| formula | space group | case | method | T_C^MFA (total-energy mapping) [K] | Weiss constant from a fit to ordered spin states [K] | magnon band width W_mag (fit to spin configurations) [meV] | spin wave stiffness coefficient from exchange constants fitted to spin configurations [meV Å²] |
|---|---|---|---|---|---|---|---|
| YMnFeO5 | Pbam | transition: Curie | r2SCAN+U fit to orders | 212 | -150 | 54 | 102 |